Simulation summary

According to r2SCAN+rVV10, one N2 molecule on free-standing pristine graphene (chemisorbed) (remark: bonds of the sheet break open; one such state, which may not be the lowest) has a center-of-mass distance from the midplane of the sheet of 1.12 Å, a tilt angle θ between the molecular axis and the 2D sheet's normal of 90 deg, a Bader charge of the molecule of -1.65 e, a nearest N–C distance (N in the molecule, C in the sheet) of 1.41 Å, a N–N separation within the guest molecule of 1.545 Å and a largest shift in position of a sheet atom of 1.05 Å.

According to HSE06 ΔSCF, a Si atom (bonded to 2 O at 1.76 to 1.79 Å, 1 C at 1.81 Å and 1 Si at 2.31 Å; 2.6 Å from the defect's centre; 0.8 Å into the amorphous SiO2 from the interface) at Si on C's site (charge +2; 0.3 Å into the 4H-SiC from the interface) in a stack of SiO₂/4H-SiC(11-20) (remark: atoms' shifts narrowly missed their lab check; one small model of the interface; includes a wider rearrangement of the stack; atoms move off their sites; the frozen core made Si's shifts 12% too large in test molecules; includes this model's interface dipole; not converged with the cell's size) has a Si 2p CLS vs. the mean BE inside defect-free 4H-SiC of 2.24 eV.

According to r2SCAN with HSE06 band edges, Mg on Al's site in InAlP2 (space group P-4m2) (remark: this method missed its lab check) has a highest thermodynamically stable charge state of 0.00 e and a lowest value of q among the stable charge states of -1 e.

At the r2SCAN molecular dynamics level, the recoil ejection of Hf from the surface of initially bare amorphous HfO2, then modified (O replaced by 2 Cl: 0.8 per nm²) (kick along the outward normal to the Hf atom, which has 5 Hf-O and 1 Hf-Cl bonds to the surface and lies 1.50 Å below the highest atom, 1.19 nm² cell at 0 K, one trajectory after a recoil of 18.69 eV) (remark: a learned potential made the glass) shows a potential energy gain after 13.25 fs of 1.93 eV, a potential energy gain after 24.26 fs of 3.84 eV, a potential energy gain after 38.77 fs of 6.04 eV, a potential energy gain after 52.04 fs of 6.56 eV, a potential energy gain after 68.91 fs of 8.36 eV and a potential energy gain after 86.86 fs of 10.71 eV.